DFT results

Calculations on C₆H₄F₈N₂O₆ (P-1, no. 2) (+1.6% biaxial (100) strain at constant perpendicular cell length) with GW (G0W0 from HSE06) yield a calculated band gap E_g of 9.75 eV.